formula; symmetry; theory; volume per atom [A^3/atom]
Ba₂YInAg₂S₂Se₄; No. 12; HSE06; 25.7